r2SCAN + T-matrix and Boltzmann transport gives a Rh atom occupying a C lattice site in beta-SiC (q = +1, without phonon-carrier scattering) (remark: this method missed its lab check on dopants that give free carriers; the defect's scattering is probably a little low; may not be converged in the phonon mesh; rough, as it's largely extrapolated to long waves) a 300 K lattice thermal conductivity at a defect density of 1E21 cm-3 of 62.4 W/m-K.
RPA@PBEsol//r2SCAN+rVV10 predicts that CO adsorbed on bare NiSi(010), in the setting Pnma, whose b is the shortest axis (coverage 0.89 per nm², intact) (remark: not checked against measurements; the thin slab distorts; the surface is metastable, as it has a lower form) has an energy of adsorption, negative when adsorption is favorable of -0.85 eV.